{"formula": "MgSbF5", "sg": "#14", "case": "+0.8% biaxial strain in the (010) plane", "xc": "PBE", "energy relative to the unstrained structure [meV atom⁻¹]": 0.081, "average in-plane normal stress (+ tensile, − compressive) [GPa]": 0.534}
{"formula": "Mg2ZnCl6", "sg": "C2/m", "case": "-2% biaxial strain in the (001) plane", "xc": "PBE+D3(BJ)", "energy relative to the unstrained structure [meV atom⁻¹]": 5.567, "average in-plane normal stress (+ tensile, − compressive) [GPa]": -1.960}
{"formula": "rock-salt NaF", "sg": "#225", "case": "-2% uniaxial strain along [110]", "xc": "LDA", "energy relative to the unstrained structure [meV atom⁻¹]": 1.227, "uniaxial stress σ (positive in tension) [GPa]": -1.721}
{"formula": "La2NiIn5Ga5", "sg": "#119", "case": "+0.8% biaxial strain in the (001) plane", "xc": "SevenNet-0 (machine-learned potential)", "energy relative to the unstrained structure [meV atom⁻¹]": 0.586, "average in-plane normal stress (+ tensile, − compressive) [GPa]": 0.494}
{"formula": "In3SbP2", "sg": "#119", "case": "-1.5% biaxial strain in the (110) plane, other dimensions held", "xc": "PBE", "energy relative to the unstrained structure [meV atom⁻¹]": 4.653, "average in-plane normal stress (+ tensile, − compressive) [GPa]": -1.741}
{"formula": "PtS", "sg": "#131", "case": "+1.5% biaxial strain in the (001) plane", "xc": "PBEsol", "energy relative to the unstrained structure [meV atom⁻¹]": 4.064, "average in-plane normal stress (+ tensile, − compressive) [GPa]": 2.356}
{"formula": "Co2Ni3Cu3", "sg": "#99", "case": "-1% biaxial strain in the (110) plane", "xc": "SevenNet-0 (machine-learned potential)", "energy relative to the unstrained structure [meV atom⁻¹]": 1.129, "average in-plane normal stress (+ tensile, − compressive) [GPa]": -1.646}
{"formula": "SnSi4C5", "sg": "#156", "case": "-1% uniaxial strain along [0001]", "xc": "MACE-MPA-0 (machine-learned potential)", "energy relative to the unstrained structure [meV atom⁻¹]": 1.564, "uniaxial stress σ (positive in tension) [GPa]": -4.360}
{"formula": "L10 NiFe", "case": "+5.4% shear strain between [110] and [001]", "xc": "EAM (force field)", "energy relative to the unstrained structure [meV atom⁻¹]": 31.02, "shear component of the stress tensor [GPa]": 17.59}
{"formula": "SnGeSeTe", "case": "nanosheet, +1% uniaxial strain along a shortest lattice vector", "xc": "rev-vdW-DF2", "energy relative to the unstrained structure [meV atom⁻¹]": 0.349, "uniaxial stress (tension positive) [N/m]": 0.486}
{"formula": "Sn3GeTe4", "sg": "#160", "case": "-1.2% biaxial strain in the (10-10) plane", "xc": "PET-OMat-S (machine-learned potential)", "energy relative to the unstrained structure [meV atom⁻¹]": 1.238, "average in-plane normal stress (+ tensile, − compressive) [GPa]": -0.540}
{"formula": "cubic perovskite SrTiO3", "case": "-4.5% uniaxial strain along [111], other dimensions held", "xc": "MACE-MPA-0 (machine-learned potential)", "energy relative to the unstrained structure [meV atom⁻¹]": 26.25, "uniaxial stress σ (positive in tension) [GPa]": -15.67}
{"formula": "GdGa3O6", "sg": "Cm", "case": "+3.6% biaxial strain in the (001) plane", "xc": "MACE-MPA-0+D3(BJ) (machine-learned potential)", "energy relative to the unstrained structure [meV atom⁻¹]": 22.57, "average in-plane normal stress (+ tensile, − compressive) [GPa]": 7.910}
{"formula": "BaSrZrNbO6", "sg": "#99", "case": "+2.4% biaxial strain in the (100) plane", "xc": "PET-OMAD-S (machine-learned potential)", "energy relative to the unstrained structure [meV atom⁻¹]": 16.98, "average in-plane normal stress (+ tensile, − compressive) [GPa]": 7.746}
{"formula": "TiSiO4", "sg": "#65", "case": "+0.8% biaxial strain in the (010) plane", "xc": "rigid-ion Morse (force field)", "energy relative to the unstrained structure [meV atom⁻¹]": 2.401, "average in-plane normal stress (+ tensile, − compressive) [GPa]": 5.056}
{"formula": "MgZnO2", "sg": "#65", "case": "-0.8% biaxial strain in the (001) plane", "xc": "vdW-DF-cx+U", "energy relative to the unstrained structure [meV atom⁻¹]": 0.719, "average in-plane normal stress (+ tensile, − compressive) [GPa]": -0.971}
{"formula": "WTe2", "case": "sheet, -1.6% uniaxial strain in its plane, at right angles to a shortest lattice vector", "xc": "PW91", "energy relative to the unstrained structure [meV atom⁻¹]": 2.643, "uniaxial stress (tension positive) [N/m]": -1.447}
{"formula": "Bi3AsO7", "sg": "#2", "case": "+0.5% biaxial strain in the (001) plane", "xc": "SevenNet-l3i5 (machine-learned potential)", "energy relative to the unstrained structure [meV atom⁻¹]": 0.309, "average in-plane normal stress (+ tensile, − compressive) [GPa]": 0.665}
{"formula": "TaPO5", "sg": "#15", "case": "-1.2% biaxial strain in the (100) plane", "xc": "CHGNet 0.3.0 (machine-learned potential)", "energy relative to the unstrained structure [meV atom⁻¹]": 1.964, "average in-plane normal stress (+ tensile, − compressive) [GPa]": -1.974}
{"formula": "TaVWN3", "sg": "Amm2", "case": "+1.2% uniaxial strain along [001]", "xc": "PET-OMat-S (machine-learned potential)", "energy relative to the unstrained structure [meV atom⁻¹]": 2.464, "uniaxial stress σ (positive in tension) [GPa]": 6.434}
{"formula": "bcc Fe", "sg": "Im-3m", "case": "+0.75% uniaxial strain along [110]", "xc": "PET-OMat-S (machine-learned potential)", "energy relative to the unstrained structure [meV atom⁻¹]": 0.433, "uniaxial stress σ (positive in tension) [GPa]": 1.588}
{"formula": "Mo2Se3Te", "sg": "#156", "case": "-1.5% uniaxial strain along [11-20], other dimensions held", "xc": "MACE-MPA-0+D3(BJ) (machine-learned potential)", "energy relative to the unstrained structure [meV atom⁻¹]": 2.266, "uniaxial stress σ (positive in tension) [GPa]": -2.337}
{"formula": "ErNbMo4", "sg": "#216", "case": "+2% uniaxial strain along [110]", "xc": "SevenNet-l3i5 (machine-learned potential)", "energy relative to the unstrained structure [meV atom⁻¹]": 2.094, "uniaxial stress σ (positive in tension) [GPa]": 1.886}
{"formula": "wurtzite InN", "sg": "#186", "case": "+0.75% uniaxial strain along [1-100]", "xc": "LAK", "energy relative to the unstrained structure [meV atom⁻¹]": 0.422, "uniaxial stress σ (positive in tension) [GPa]": 1.204}